Calculated properties

## silver copper tin selenide (AgCuSnSe₄) [Imma], Sn-119 Mossbauer data
r2SCAN results
Sn isomer shift δ (vs. CaSnO₃ or SnO₂): 1.54 mm/s
quadrupole splitting (QS) at the Sn site: 0.53 mm/s
principal component of the electric field gradient at the tin site: -6.32 ×10²¹ V/m²
quadrupole asymmetry parameter for tin: 0.25

## sodium silver indium fluoride (NaAgInF₆) [P4₂nm]
r2SCAN results
average net Bader charge per Na atom: 0.91 e
average net Bader charge per Ag atom: 1.32 e
average net Bader charge per In atom: 2.20 e
average net Bader charge per F atom: -0.74 e

## barium nickel nitride (BaNiN) [P4/mmm]
r2SCAN results
density of states at the Fermi level: 0.40 per eV per atom

## Rh₃PtIn₄ intermetallic [I4/mmm]
r2SCAN results
bandwidth of hyperbolic dispersion: 0.00 eV
interband ε2 averaged over 800–2500 nm: 16